Q: What does DFT-r2SCAN give for Al1 Hf2 in I4/mcm, #140?
A: The shear modulus is 61 GPa and the Young's modulus E is 156 GPa.

Q: What does DFT-r2SCAN give for Cu7 Ni1 in R-3m, #166?
A: The width of the photon-energy interval showing hyperbolic behaviour is 0.00 eV, the C* is 7, the CIE 1976 lightness (L*) is 85, the a* is 0.00, the b* (yellowness/blueness) is 7 and the minimum plasma frequency over polarization directions is 7.10 eV.

Q: What does DFT-r2SCAN give for chalcopyrite silver aluminium sulfide?
A: The largest eigenvalue of κ_lat (r2SCAN, phonon BTE, T = 300 K) is 1.14 W/(m·K) and the relative increase in r²SCAN κ_lat at T = 300 K on removing phonon-isotope scattering is 0.43 %.

Task: estimate the DFT-HSE06 result for chalcopyrite copper aluminum telluride.
Answer: computed E_gap 2.2 eV
Measurements on it find a band gap of 2.06 eV (approximate).

Task: estimate the r2SCAN's bands with HSE06+D3's correction to the gap (with spin-orbit coupling) result for ilmenite-type LiAsO3 in R-3 (temperature: 300, carriers: electrons, doping: 19).
Answer: computed band gap with SOC 6.26 eV

Q: What does DFT-r2SCAN give for Ag3 Ba1 Mg2 in Cmcm, #63?
A: The bulk modulus B is 39 GPa.

Q: What does DFT-r2SCAN give for Al5 Cu5 Pr2 in Pmmm, #47?
A: The volumetric mass density is 6.02 g/cm3, the energy relative to competing phases is -11 meV per atom and the density of states at the Fermi energy is 0.30 per eV per atom.

Task: estimate the DFT-r2SCAN result for dicobalt nitride (Co2N) in Pnnm, #58.
Answer: width of the photon-energy interval showing hyperbolic behaviour 0.00 eV, C* 4, CIE 1976 lightness (L*) 82, a* 0.00, b* (yellowness/blueness) 4 and integrated solar absorptance A_sol of an optically flat surface 39 %

Task: estimate the r2SCAN+rVV10 result for La2 O5 Re1 in I4/m, #87.
Answer: shear modulus 61 GPa and Young's modulus E 162 GPa

Task: estimate the DFT-r2SCAN result for the (20-1) surface of In3 Li6 Sn1 in P21/m, #11.
Answer: vacuum work function 3.4 eV

Q: What does DFT-r2SCAN give for Zr4CN in C2/m?
A: The square root of the Fermi-surface average of v_F² is 3.96 10⁵ m/s, the plasma frequency for light polarized along a is 4.04 eV, the b-axis plasma energy ħω_p is 4.40 eV and the c-axis plasma energy ħω_p is 4.01 eV.

Q: What does DFT-r2SCAN give for Li3Sr3Zn in Imm2?
A: The volume per atom is 35 Å³/atom.

Q: What does DFT-HSE06 give for rock-salt BaO in Fm-3m?
A: The computed min. direct gap is 3.30 eV, the computed band gap with SOC is 3.26 eV, the volumetric mass density is 6.02 g/cm3 and the energy relative to competing phases is -498 meV per atom.
Experimentally, it has a smallest direct gap of 3.98 eV (NaCl type, single crystal, 2 K, direct gap at X point), a band gap of 3.98 eV (NaCl structure, 2 K, direct, at X) and a density of 5.992 g/cm³ (cubic, single crystal, 298 K).

Q: What does phonons alone in PBEsol, with the spins held in order, at 300 K give for Fe3 Zn5 in Cmmm, #65?
A: The phonon-limited electron mean free path at 300 K is 19.0 nm and the resistivity due to electron-phonon scattering at 300 K is 8.57 micro-ohm cm.

Q: What does HSEsol give for Mg4Mo2O9 in P-3c1?
A: The magnetization M is 0.0 μ_B/atom.

Q: What does r2SCAN+rVV10 give for Mg4HgS5 in R3m?
A: The computed E_gap is 1.7 eV.

Task: estimate the r2SCAN+rVV10 result for Ca4 S3 in I-43d, #220.
Answer: plasma frequency for light polarized along a 1.58 eV, b-axis plasma energy ħω_p 1.58 eV, c-axis plasma energy ħω_p 1.58 eV and ħω_p (largest principal component) 1.58 eV

Task: estimate the DFT-r2SCAN result for the (001) surface of Au4 Pb3 in Cmcm, #63.
Answer: E_surf 0.6 J/m²

Q: What does DFT-r2SCAN give for the (131) surface of Ag3 Mg1 Sn1 in Cmcm, #63?
A: The E_surf is 0.7 J/m².

Task: estimate the r2SCAN+rVV10 result for the (110) surface of Be2TeSe in I-42d.
Answer: E_surf 0.6 J/m²

Q: What does DFT-r2SCAN give for Au1 Sr3 in Cmcm, #63?
A: The magnetization M is 0.0 μ_B/atom.

Q: What does DFT-PBEsol give for Pr4GaGe3 in Pmm2 (remark: 4f moments left out)?
A: The magnetization M is 0.0 μ_B/atom.

Task: estimate the revTPSS result for Ca1 Ga1 Pd2 in P63/mmc, #194.
Answer: magnetization M 0.0 μ_B/atom

Q: What does HSE06 with spin-orbit coupling where it matters, averaged at 300 K, over all directions give for Ag1 Ga1 S3 Zn1 in I-42d, #122 (carriers: holes)?
A: The average effective mass of holes with the HSE06 hybrid functional is 1.35 mₑ.